{"formula": "Co4NiPt", "sg": "Pmmm, #47", "xc": "HSE06 hybrid DFT", "calculated VBM–CBM gap [eV]": 0.00}
{"formula": "ErO7P2Rb", "sg": "P21/c, #14", "xc": "r2SCAN meta-GGA", "energy separation between the two highest valence bands [eV]": 0.00}
{"formula": "Na2LaBr4", "sg": "Imma", "xc": "r²SCAN+rVV10", "E_form [eV per atom]": -1.82}
{"formula": "Br6In2RbSc", "sg": "R-3, #148", "xc": "r²SCAN+rVV10", "average volume of rubidium atoms by Bader partitioning [Å3]": 29.2, "average volume of scandium atoms by Bader partitioning [Å3]": 10.2, "average volume of indium atoms by Bader partitioning [Å3]": 36.1, "average volume of bromine atoms by Bader partitioning [Å3]": 38.9}
{"formula": "Al2Co7Y3", "sg": "R-3m, #166", "xc": "r2SCAN meta-GGA", "average volume of yttrium atoms by Bader partitioning [Å3]": 14.7, "average volume of cobalt atoms by Bader partitioning [Å3]": 17.2, "average volume of aluminum atoms by Bader partitioning [Å3]": 8.8}
{"formula": "CuPd6Sc", "sg": "P4/mmm, #123", "xc": "r2SCAN meta-GGA", "K0 [GPa]": 167}
{"formula": "Co2NiSi", "sg": "Fm-3m, #225", "xc": "r2SCAN meta-GGA", "total magnetic moment per atom [μB/atom]": 0.82}
{"formula": "PdRh3Sn2", "sg": "Cmmm, #65", "xc": "r2SCAN meta-GGA", "average Rh Bader charge [e]": -0.45, "average Pd Bader charge [e]": -0.27, "average Sn Bader charge [e]": 0.81}
{"formula": "F4O2PuRb2", "sg": "C2/m, #12", "xc": "r2SCAN meta-GGA", "hole effective mass along b [mₑ]": 29}
{"formula": "La3GeN", "sg": "P4/mbm", "xc": "r²SCAN+rVV10", "colour parameter L*": 72, "color coordinate a*": -2, "CIELAB b*": 0.00, "CIELAB chroma C*": 2}
{"formula": "AgCaO2", "sg": "Cmme, #67", "xc": "r2SCAN meta-GGA", "absorption cross section per particle volume (C_abs/V) for a small sphere immersed in water, 400 to 700 nm [μm²/μm³]": 43, "absorption cross section per particle volume (C_abs/V) for a small sphere immersed in water, 700 to 1350 nm [μm²/μm³]": 4.3}
{"formula": "Sc2MgSiC", "sg": "P4/mmm", "xc": "r2SCAN meta-GGA", "average Sc Bader charge [e]": 1.62, "average Mg Bader charge [e]": 1.61, "average Si Bader charge [e]": -2.30, "average C Bader charge [e]": -2.54}